Calculated properties

When a Ga atom (neighbours O at 1.78, 1.83 and 1.87 Å; nearest metal Ga at 3.00 Å; 1.4 Å from the defect) with the most spin in its sphere at an O vacancy with one H 3.9 Å away (charge 0; as H on metal; the missing O was bonded to 1 In and 2 Ga; the metals nearest to the vacant site are Ga at 1.4 Å, In at 2.2 Å, In at 2.5 Å, In at 2.6 Å and In at 3.6 Å) in amorphous InGaO_x (In/Ga = 3/1) is calculated with HSE06 on r2SCAN geometries (remark: a learned potential made the glass; this form is never the stable one in HSE06), the l = 0 component of the spin population in the atom's PAW augmentation sphere is 0.061 electrons, the spin-up minus spin-down p occupancy of the atom's PAW sphere is 0.096 electrons and the local d spin magnetization in the PAW sphere is 0.014 electrons.